Simulation summary

YLuTa$_{2}$O$_{8}$ [P2] | MACE-MPA-0 (machine-learned potential) | lowest zone-center optical phonon frequency (negative if imaginary) 56.74 cm-1
Hf$_{3}$ZrC$_{4}$ [Pm$\bar{3}$m], using the Hf$_{3}$TaC$_{4}$ cell parameters | WC | N(E) within ~0.2 eV of E$_{F}$ 0.128 states/eV per atom
LaCrSn$_{4}$ [Pmma] | PBE | cell length a 8.530 angstrom | cell length b 4.408 angstrom | c-axis lattice parameter 8.108 angstrom
TiSi$_{2}$O$_{6}$ [C2], uniaxial [010] strain of +1.6% | PBEsol | cell length a 9.390 angstrom | cell length b 5.045 angstrom | c-axis lattice parameter 5.700 angstrom | volumetric mass density 2.461 g/cm^3 | mean NN distance 1.647 angstrom | distance from titanium to the closest atom in its first coordination shell 1.803 angstrom
Ga5Al3N8 [Cm], +1% uniaxial strain along [001] | PBEsol | distance from Ga to its farthest first-shell neighbor 1.968 angstrom | mean lateral strain ε$_{lat}$ -0.278 %
WRu11 [R32] | PBEsol+SOC | N(E) within ~0.4 eV of E$_{F}$ 0.894 states/eV per atom
PbSnNF [Amm2] | rev-vdW-DF2 | effective mass of electrons 0.25 m₀
B1 NbC | optB88-vdW (remark: without LO-TO splitting) | highest phonon wavenumber at q = 0 (without LO–TO splitting) 518 cm-1; vs lab value: zone-centre TO phonon = 17 THz (zone-centre optical mode, TO and LO not distinguished)
AuCu [Amm2] | r²SCAN | N(E) within ~0.2 eV of E$_{F}$ 0.239 states/eV per atom | mean carrier speed at the Fermi energy 12.36 10⁵ m/s
Li$_{6}$CdO$_{4}$ [P4$_{2}$/nmc] | SCAN | effective mass of electrons 0.57 m₀
HfPt$_{5}$ [F$\bar{4}$3m], P = 10 GPa | PBE | N(E) within ~0.2 eV of E$_{F}$ 0.523 states/eV per atom
Ni2NBr [P-6m2] | SevenNet-0 (machine-learned potential) (remark: without LO-TO splitting) | highest phonon wavenumber at q = 0 (without LO–TO splitting) 351 cm-1